Computed values

HSE06 on r2SCAN geometries run on In-Ga-Zn oxide (amorphous, 5:1:3 metal atomic ratio), O atom (bonded to 3 In and 1 Zn; 3.79 Å from the defect) at interstitial H (charge -1; as H on metal; nearest metals In at 1.8 Å, In at 2.0 Å, Zn at 2.5 Å, Zn at 2.7 Å and In at 2.9 Å) (remark: such values missed their lab check; a learned potential made the glass; usually not the lowest form at this charge) finished: ¹⁷O quadrupolar coupling constant C_Q = 2.66 MHz
LAK on r2SCAN geometries run on In-Ga-Zn oxide (amorphous, 1:3:6 metal atomic ratio), O atom (bonded to 1 Ga and 2 Zn at 1.85 to 1.97 Å) (the lower in coupling of 2 such), quenched sample no. 6, free of defects (remark: such values missed their lab check; a learned potential made the glass) finished: ¹⁷O quadrupolar coupling constant C_Q = 3.43 MHz